Simulation summary

Tl$_{4}$Sn$_{3}$O$_{8}$ (P$\bar{3}$m1, trigonal), carriers: holes | HSE06 | smallest HSE06 direct gap between the top two valence bands near the band edge 0.76 eV